Calculated properties

Compound, Space group, Method, Mean surface energy of the equilibrium shape [J/m²], Share of the equilibrium shape on its main form of face [%], Flatness of the equilibrium shape, Elongation of the equilibrium shape, Formation energy of a 5 nm particle [eV per atom]
BiScSe3, Pnma, r2SCAN+rVV10, 0.39, 49, 1.917, 1.1, -1.093